Simulation summary

* NbMn2 (I4/mmm): r2SCAN+rVV10 highest magnetic moment on any atom 3.48 μB, saturation magnetisation μ_0M_s 0.00 T, modulus of the electron spin polarization P(EF) 0.00 %, min(E_non-FM) − EFM -114.2 meV per magnetic atom
* jacobsite (Mn ferrite): r2SCAN+U highest magnetic moment on any atom 3.99 μB, saturation magnetisation μ_0M_s 0.75 T, min(E_non-FM) − EFM -170 meV per magnetic atom; vs experimental value: ordered moment 4.6 μB (spinel, powder, for Mn, 4.2 K, mean over tetrahedral A site, about 81% Mn, rest Fe, neutron diffraction), saturation magnetisation 0.48 T (polycrystal, 298 K)
* TaWMn3Ge (P63mc): DFT-r2SCAN (remark: the magnetic order is undecided) highest magnetic moment on any atom 2.09 μB, saturation magnetisation μ_0M_s 0.00 T, modulus of the electron spin polarization P(EF) 0.00 %, min(E_non-FM) − EFM -38 meV per magnetic atom
* ruthenium(IV) oxide (Pbcn): DFT-r2SCAN highest magnetic moment on any atom 0.78 μB, saturation magnetisation μ_0M_s 0.00 T, modulus of the electron spin polarization P(EF) 0.00 %, min(E_non-FM) − EFM -65.1 meV per magnetic atom
* FeTi(BO3)2 (P2/c): r2SCAN+U highest magnetic moment on any atom 3.42 μB, saturation magnetisation μ_0M_s 0.00 T, min(E_non-FM) − EFM -17 meV per magnetic atom
* HgW4O12 (Im-3m): DFT-r2SCAN highest magnetic moment on any atom 0.08 μB, saturation magnetisation μ_0M_s 0.01 T, modulus of the electron spin polarization P(EF) 3 %
* Mn3B4 (Immm): DFT-r2SCAN highest magnetic moment on any atom 2.45 μB, saturation magnetisation μ_0M_s 1.44 T, modulus of the electron spin polarization P(EF) 15 %, min(E_non-FM) − EFM 34 meV per magnetic atom; vs experimental value: ordered moment 0.44 μB (powder, for Mn, Mn at 4(g) site, neutron diffraction)
* Co3B2 (Pmmn): DFT-r2SCAN highest magnetic moment on any atom 2.09 μB, modulus of the electron spin polarization P(EF) 28 %